DFT results

Calculations on Y6Pd4MgGa (I4/mmm) with AM05 (remark: doubtful: it includes the strain energy of another functional's geometry) yield an energy of mixing from Y3Pd2Mg and Y3Pd2Ga in the P4/mmm structure of 2.912 meV/atom.